Task: estimate the r2SCAN result for a Zn atom (bonded to 4 O; 2.77 Å from the defect) at an O vacancy (charge +2; the missing O was bonded to 1 In and 2 Ga; nearest metals Ga at 2.4 Å, Zn at 2.7 Å, Ga at 2.7 Å, In at 2.8 Å and Zn at 2.8 Å) in amorphous InGaZnO4 generated with a cooling rate of 3 K/ps (remark: not checked against measurements; a learned potential made the glass; without the cell's charged background, about 0.2 eV higher per unit of positive charge; with the core hole its sign may differ).
Answer: Zn 1s binding energy shift without final-state effects, relative to the Zn average in the defect-free film 0.33 eV and initial-state Zn 1s core-level binding energy shift relative to the same atom in the defect-free structure -0.04 eV